Simulation summary

1. W4SeTe7 (space group Pm, No. 6), Mo_{W} (site 1 of 4), 1 in 8: r2SCAN (remark: doubtful: it includes the strain energy of another functional's geometry) substitution energy E_sub -0.65 eV
2. GaInBi2O6 (space group R3, No. 146), Cd_{Bi} (3-fold site), 1 in 6: LAK (remark: doubtful: it includes the strain energy of another functional's geometry) substitution energy E_sub 0.04 eV